Computed values

r2SCAN gives Bi10Mo3O24 in C2 a m*_h,a of 5.3 mₑ, a hole effective mass along the b axis of 14 mₑ and a hole effective mass m_h* normal to the (001) plane of 16 mₑ.
r2SCAN predicts that AuSbOSe in P21, no. 4 has a hole effective mass along the b axis of 0.82 mₑ, an effective mass of holes in a direction inclined at 5° to [10−1] of 0.86 mₑ and a hole effective mass at 20° from the a* axis of 6.1 mₑ.